Computed values

formula  symmetry  method  transverse speed of sound in a polycrystal [km/s]  elastic Debye temperature [K]
MgPt4NiPd3 intermetallic  Fmm2, #42  MACE-MPA-0 (machine-learned potential)  2.134  288.8
Nb3Ir5 intermetallic  Amm2, #38  DFT (PBEsol)  3.002  403.0
CsYLuBr7 (cesium yttrium lutetium bromide)  Amm2, #38  PET-OMat-S (machine-learned potential)  1.718  172.3
Al5Ga3P4As4  Cm, #8  GFN1-xTB (tight binding)  2.619  304.1
Cu3AgHf2P4 (copper silver hafnium phosphide)  Cm, #8  PET-OMat-S (machine-learned potential)  2.533  333.6
TaNb3C2 (tantalum niobium carbide)  Pmc2_1, #26  DFT (r2SCAN)  3.759  516.5
Mn4Fe8CoNi intermetallic  C2, #5  MEAM (force field)  2.510  369.4
CdAlInO4 (cadmium aluminum indium oxide)  Imma, #74  MACE-MPA-0 (machine-learned potential)  3.055  438.8
LaYSc2Zn2In2  P-4m2  hybrid DFT (HSE06)  2.342  268.7
Ta3NbIr2Al6 intermetallic  P3m1, #156  PET-OMat-S (machine-learned potential)  2.989  396.6
Cs4Mg2SnSi  Amm2  DFT (r2SCAN)  1.255  117.3
Cd3HgSe3S  Amm2  DFT (r2SCAN)  1.598  176.2